Mg-Ir-In compound MgIr3In2 (P4/mmm) by DFT (r2SCAN) → shear modulus 87.8 GPa, Young's modulus 228 GPa, Poisson ratio 0.30, density 14.3 g/cm³, hydrostatic bulk modulus 187 GPa, universal anisotropy index 0.37